DFT results

Compound, Space group, Theory, Computed band gap [eV]
triclinic Ag₃₂O₁₆N₁₅HS₈, No. 1, r2SCANh, 1.6
monoclinic SnCaBa₂Te₄, No. 8, HSE, 1.4
NaGaSe2, I4/mcm, HSE, 2.6
NaPd2B2, Fddd, r²SCAN, 0.0
Lu2O2Te, Amm2, GGA-PBEsol, 1.0
BaCaSi, P4/nmm, HSE, 0.5
MgSnI4, P21/m, DD-r2SCANH with spin-orbit coupling, 3.4
cubic HgK₂Te, No. 225, G0W0 with spin-orbit coupling, 2.6